First-principles data

AuBa₂ in P3̄m1, trigonal, shear strain of +3% between the [112̄0] and [0001] directions by HSE06 (remark: without LO-TO splitting) → highest Γ-point phonon frequency 82 cm⁻¹
B2BrI5 in Pm, at 4 GPa by HSE06+D3 → lattice parameter a 6.462 Å, b lattice parameter 6.522 Å, unit-cell parameter c 6.490 Å, D_calc 5.144 g cm⁻³, average nearest-neighbor distance ⟨d_NN⟩ 2.041 Å, minimum first-shell distance around Br 1.888 Å
Ru₃Sc₂Ta in P4/mmm, tetragonal, in the TaTi₂Ru₃ lattice by GGA-PBEsol → DOS near E_F (about ±0.2 eV) 0.288 states/eV per atom
SrNa₂SbH in P4/mmm, tetragonal, in the Na₂CaSbH lattice by HSE06 → calculated direct band gap 1.696 eV
GeZr3O8 in I-42m by r2SCAN+rVV10 → ΔH_f -3.34 eV per atom
In₂Li₂S₃Se in C2, monoclinic by r²SCAN (remark: without LO-TO splitting) → highest Γ-point phonon frequency 368 cm⁻¹
silver aluminium selenide in P3m1, trigonal, (0001)-plane biaxial strain: -1% by r²SCAN → strain perpendicular to the (0001) plane 0.542 %
GaIn₂F₅ in I4mm, tetragonal, +1% uniaxial deformation along [110] by DD-RSH-CAM → calculated direct band gap 4.768 eV
Sn₂Zn₄CdMg₅ in I4/mmm, tetragonal, (001)-plane biaxial strain: +2.4% by r²SCAN → lattice parameter a 4.532 Å, unit-cell parameter c 23.36 Å, D_calc 5.073 g cm⁻³, average nearest-neighbor distance ⟨d_NN⟩ 2.910 Å, minimum first-shell distance around Mg 2.840 Å, first-shell Mg bond distance (max.) 3.264 Å
SnMnN₂ in I4̄2d, tetragonal, in the ZnSnN₂ lattice by GGA-PBEsol → net magnetization 1.20 μB/atom
B₇AlN₄P₄ in P3m1, trigonal by r²SCAN → DOS near E_F (about ±0.4 eV) 0.023 states/eV per atom
Cu2Co2PtNi in P4/mmm by r²SCAN → DOS near E_F (about ±0.2 eV) 0.699 states/eV per atom, spin polarisation in the vicinity of the Fermi level -53.72 %, maximum local spin moment 2.049 μ_B
Hg₃SbAs₂P₃ in Cm, monoclinic by r2SCAN+D3(BJ) → bulk modulus B_0 26 GPa
AgP2 in P21/c by DSH → calculated direct band gap 1.334 eV
CuAuBa₂ in P4/mmm, tetragonal by r2SCAN+D3(BJ) → DOS near E_F (about ±0.2 eV) 0.853 states/eV per atom
MoSi2-type Ti2Pd in I4/mmm, +0.75% biaxial strain in the (110) plane by vdW-DF3-opt2 → calculated E_g 0.00 eV